DFT results

AlBNAs (Cm), (010) surface, 6.6 Å film / DFT-PBEsol / average nearest-neighbor distance: 1.665 angstrom / distance between the top and bottom atomic planes of the slab: 6.672 angstrom / minimum interatomic distance: 1.354 angstrom
CoNi$_{2}$Si$_{6}$(100) surface (Immm), 5.6 Å thin film / DFT (r2SCAN) (remark: doubtful: it includes the strain energy of another functional's geometry) / surface energy γ: 1.7 J/m²
Zr$_{4}$Al$_{2}$CN (P-3m1), neutral Al self-interstitial (Al$_\text{i}$), 32-atom host supercell / DFT-PBEsol / N(E) within ~0.4 eV of E$_{F}$: 0.368 states/eV per atom
SnGeO4 (P-421m), neutral Sn vacancy, 24-atom cell / hybrid DFT (HSE06) (remark: doubtful) / theoretical largest energy gap near the Fermi level: 0.967 eV
ordered Ga$_{0.375}$Al$_{0.625}$As (P3m1), Ga-site Sn (SnGa) (site 2 of 3), 1 out of 9 / DFT-PBE (remark: doubtful) / net spin magnetization integrated over the cell: 0.354 μ_B / largest on-site spin moment: 0.041 μ_B
ordered Sn$_{0.5}$Si$_{0.5}$O$_{2}$(010) surface (Cmmm), 12.9 Å thin film / DFT-PBEsol / surface energy γ: 1.2 J/m²
SbSBr (Pnma), Br-site Te (TeBr), 1 out of 8 / MACE-MPA-0+D3(BJ) (machine-learned potential) / substitution energy: 1.6 eV
H$_{2}$CdO$_{2}$ (P-3m1), freestanding sheet, 3 monolayers / PBEsol+D3(BJ) / ionization energy: 4.2 eV
Zr3Ga2 (P4/mbm), Si substituting for Ga, 1 in 12 / DFT-PBEsol / N(E) within ~0.4 eV of E$_{F}$: 0.997 states/eV per atom
ordered Al$_{0.25}$Ga$_{0.75}$Sb (P-43m), Al-site In (InAl), 1 out of 4 / PET-OMAD-S (machine-learned potential) / substitution energy: 0.2 eV
HfNbCN (R3m), neutral B at an interstitial site (B$_\text{i}$), 28-atom supercell, referenced to the pure elements / MACE-MPA-0 (machine-learned potential) / E$_{form}$: 2.7 eV
beta-GaS (P63/mmc) / r2SCAN+D4 (remark: doubtful: it includes the strain energy of another functional's geometry) / E$_{f}$: -0.8 eV atom⁻¹; vs experimental value: formation enthalpy = -194.1 kJ/mol (298 K)
SnGe$_{4}$Si (Imm2), neutral Ge vacancy (VGe) (site 2 of 4), 30-atom host supercell / DFT-PBE / theoretical gap between the highest occupied and lowest unoccupied levels: 0.000 eV
CaCo$_{2}$As$_{2}$(101) surface (I4/mmm), 7.5 Å thin film / DFT-PBE / surface energy γ: 1.0 J/m²
TiO$_{2}$, slab cut parallel to the (001) plane, slab thickness of about 9 Å / hybrid DFT (HSE06) / theoretical VBM–CBM gap: 4.2 eV
Sc$_{2}$AlN$_{3}$ (P-3m1) / PET-OMAD-S+D3(BJ) (machine-learned potential) / atomic volume: 10 Å³ per atom
CsRbCl2 (P4/mmm), Sr substituting for Rb, under +2% of biaxial strain in the (001) plane, 1 in 8 / PBE+D3(BJ) / theoretical largest energy gap near the Fermi level: 4.431 eV / theoretical gap between the highest occupied and lowest unoccupied levels: 0.000 eV
HgMg5S4Se2 (Cm) / DFT (r2SCAN) / calculated density: 3.458 g/cm3 / average nearest-neighbor distance: 2.483 angstrom / lattice parameter a: 21.36 angstrom / lattice parameter b: 4.114 angstrom / c-axis length: 6.650 angstrom / β angle of the conventional unit cell: 90.15 degrees
AgAl (Pm) / DFT (r2SCAN) / N(E) within ~0.4 eV of E$_{F}$: 0.286 states/eV per atom
MgCdAl$_{4}$S$_{8}$ (F-43m) / PET-OMAD-S (machine-learned potential) / atomic volume: 19 Å³ per atom
AlGa$_{3}$Te$_{2}$Se$_{2}$ (P3m1) / PET-OMat-S+D3(BJ) (machine-learned potential) / G$_{VRH}$: 17.06 GPa / Young's modulus E in the Hill approximation: 42.54 GPa / Γ-point frequency of the computational cell's topmost phonon branch: 382.5 cm⁻¹ / mixing enthalpy with respect to P-6m2 Ga$_{2}$TeSe and P-6m2 Al$_{2}$TeSe: -16.31 meV per atom
Hf$_{2}$TiCN$_{2}$ (I4/mmm) / DFT-PBE / E$_{f}$: -1.5 eV atom⁻¹
GeSiCSn (R3m), Ga substituting for Si, 1 in 7 / DFT-PBEsol / N(E) within ~0.4 eV of E$_{F}$: 0.111 states/eV per atom
MnPSe$_{3}$ (C2/m) / rVV10 (remark: not the ground state) / mean interlayer distance: 6.724 angstrom